Crystal	Symmetry	Theory	Magnetic moment per atom [μB/atom]
NaReP₂	P6₃/mmc	r2SCAN+rVV10	0.00
LaRh2Si2	I4/mmm	DFT-PBEsol	0.00